First-principles data

Within HSE06, Ca2MgAu(110) [P4/mmm] (7.6-Å-thick slab) (remark: doubtful: it includes the strain energy of another functional's geometry) is found to have a surface energy of 0.6 J/m².
Within WC, Y2Rh2In(010) [Immm] (11.6-Å-thick slab) (remark: doubtful: it includes the strain energy of another functional's geometry) is found to have a surface energy of 1.6 J/m².
Within r²SCAN+SOC, Au4Zn(10-11) [R-3m] (10.0-Å-thick slab) (remark: doubtful: it includes the strain energy of another functional's geometry) is found to have a surface energy of 0.9 J/m².
Heusler ScPd2Al(110) (8.9-Å-thick slab) was studied in PBEsol, where its surface energy equals 1.4 J/m².
Within PBEsol, the (110) surface of Ti3RuZn2 [P4/mmm] (10.9 Å film) is found to have a surface energy of 2.2 J/m².
Ba2Sn3O8(110) [C2/m] (5.7-Å-thick slab) was studied in r²SCAN, where its surface energy equals 0.9 J/m².
The (101) surface of Ba2CaCu2ZnO6 [P4/mmm] (11.0 Å film) was studied in SevenNet-l3i5 (machine-learned potential), where its surface energy equals 0.6 J/m².
Within r²SCAN, ordered Ga0.8Al0.2P0.6Sb0.4(010) [Cm] (4.0-Å-thick slab) is found to have a surface energy of 0.6 J/m².
Sc5ZrRh4(110) [P4/mmm] (6.8-Å-thick slab) was studied in LDA (remark: doubtful: it includes the strain energy of another functional's geometry), where its surface energy equals 1.9 J/m².
Sc3AuAl2(110) [P4/mmm] (4.8-Å-thick slab) was studied in PBEsol, where its surface energy equals 1.4 J/m².
The (001) surface of YIrO4 [P21/c] (3.6 Å film) was studied in HSE06 (remark: doubtful: it includes the strain energy of another functional's geometry), where its surface energy equals 0.9 J/m².
Within HSE06, AgZn2Ga(110) [P4/mmm] (7.2-Å-thick slab) (remark: doubtful: it includes the strain energy of another functional's geometry) is found to have a surface energy of 0.4 J/m².
Within r²SCAN+rVV10, the (010) surface of Ag2Cr2SiS6 [C2/m] (5.1 Å film) (remark: not the ground state; doubtful: it includes the strain energy of another functional's geometry) is found to have a surface energy of 1.0 J/m².
Within r²SCAN, Zr3NbPd2(101) [P4/mmm] (12.7-Å-thick slab) is found to have a surface energy of 2.0 J/m².
The (100) surface of Ti2Nb3N5 [C2/m] (10.2 Å film) was studied in r²SCAN, where its surface energy equals 1.7 J/m².
Within PBEsol, K2NbCl2Br4(001) [C2/m] (11.8-Å-thick slab) is found to have a surface energy of 0.1 J/m².